Q: What does r2SCAN meta-GGA give for Sr$_{\mathrm{Si}}$ in zircon-type O$_{4}$SiZr?
A: The Bader charge of the Sr atom in charge state 0 is 1.57 e and the Bader charge of the Sr atom in charge state -2 is 1.54 e.